La2Ni2Si [Immm] by r2SCAN meta-GGA -> volume 20.0 Å³ per atom
R-3m RbLuSe2(0001) on P4/nmm LaOCl(001) by r2SCAN+rVV10 with HSE06 band edges -> valence offset (film less substrate) 4.93 eV, conduction offset (film less substrate) 1.99 eV
I4/mcm TlInTe2(110) on R-3m Tl2O(0001) by r2SCAN+rVV10 -> work of separation 0.286 J/m², shortest distance across 3.61 Å, interface dipole -0.0298 eV
V2AlC(0001)/Cu(111) stack by r2SCAN+rVV10 -> work of separation 4.24 J/m², shortest distance across 2.43 Å, contact potential -0.0599 eV
YH2(111)/La4Ti3O12(0001) stack by r2SCAN+rVV10 -> shortest distance across 2.28 Å, interface dipole 0.953 eV
F-43m AlSb(110) on Imma Zn2SnO4(100) [spinel (110)] by r2SCAN+rVV10 -> work of separation 1.72 J/m², shortest distance across 1.74 Å, interface dipole -0.232 eV
Y3Si5 on Si(001) by r2SCAN meta-GGA -> interface energy 1.09 J/m²
P42/mbc PdSe(100) on Fm-3m Mg2Si(111) by r2SCAN+rVV10 with HSE06 band edges -> valence offset (film less substrate) -0.452 eV, conduction offset (film less substrate) -0.0813 eV
In0.1875Al0.125Ga0.6875As/In0.3125Al0.25Ga0.4375As0.9375Sb0.0625 heterojunction, (001) orientation, at the in-plane lattice constant of GaAs by HSE06 + spin-orbit coupling -> electron barrier from the first layer into the second 0.0210 eV, hole barrier from the first layer into the second -0.0954 eV, calculated first layer's gap 1.23 eV, calculated second layer's gap 1.15 eV
film of InSe(0001) (P63/mmc) on BaAgP(0001) by r2SCAN+rVV10 with HSE06 band edges -> valence offset (film less substrate) -1.65 eV, conduction offset (film less substrate) -1.26 eV
Ti(0001)/ZrTe2(0001) stack by r2SCAN+rVV10 -> work of separation 1.95 J/m², shortest distance across 2.68 Å, contact potential -0.321 eV
WSeTe/HfSeS van der Waals heterostructure by r2SCAN+rVV10 with HSE06 band edges (remark: unreliable, as it has next to no gap) -> electron barrier from the lower sheet into the upper 1.43 eV
Zn2AsI [I-42d] by HSE06 with spin-orbit coupling where it matters, averaged at 300 K, over all directions -> mean hole mass in HSE06 0.53 mₑ
P3121 Te(10-10) on P63/mmc MoSe2(0001) by r2SCAN+rVV10 -> work of separation 0.294 J/m², shortest distance across 3.49 Å, interface dipole -0.0881 eV
β-Al0.25Ga1.75O3/β-Al1.25In0.5Ga0.25O3 on β-Ga2O3(−201) by a dielectric-dependent hybrid + spin-orbit coupling -> electron barrier from the first layer into the second 0.459 eV, calculated first layer's gap 5.25 eV, calculated second layer's gap 5.59 eV
MgSe(100)/AlNbO4(001) stack by r2SCAN+rVV10 -> work of separation 0.381 J/m², shortest distance across 2.33 Å, interface dipole 0.864 eV